DFT results

[PBEsol on HSE06 geometries] monoclinic HfO₂ [P2₁/c, #14], Sc–Sc complex (ScHf–ScHf), charge -1, spin 1/2, about C1 symmetry, nucleus: Hf with 7 O at 2.04 to 2.23 Å, 2.21 Å from the atom with the most spin (remark: this charge is never the stable one): spin density integrated over the atom's Voronoi cell = -0.010 electrons
[DD-PBE0 on HSE06 geometries] 4H-SiC [P6₃mc, #186], Mg–F complex (Mg_Si–Fᵢ), 4H polytype, charge +1, spin 1, on the quasi-cubic site of Si, about Cs symmetry, nucleus: Si with 4 C at 1.85 to 1.89 Å, 1.85 Å from the atom with the most spin, mean of 2 alike, the lower in isotropic coupling's size of 2 such: spin density integrated over the atom's Voronoi cell = 0.002 electrons